DFT results

Task: estimate the GGA-PBEsol result for HgCuLuAs$_2$ (P3m1, No. 156).
Answer: ΔH$_f$ -0.47 eV/atom

Q: What does r2SCAN+rVV10 give for Pt$_2$La$_2$O$_7$ (Fd$\bar{3}$m, No. 227)?
A: The ΔH$_f$ is -2.17 eV/atom.

Task: estimate the r²SCAN result for lithium cesium tungstate (I$\bar{4}$, No. 82).
Answer: ΔH$_f$ -2.36 eV/atom

Task: estimate the SevenNet-0 (machine-learned potential) result for MnAu$_4$Te$_4$ (I$\bar{4}$2m, No. 121) (remark: doubtful: it relaxed to a cell whose proportions differ from the given one's by over 8%).
Answer: ΔH$_f$ -0.12 eV/atom